DFT results

* antimonyl iodide (SbOI) (Cmce, orthorhombic): HSE06 with spin-orbit coupling theoretical band gap 1.9 eV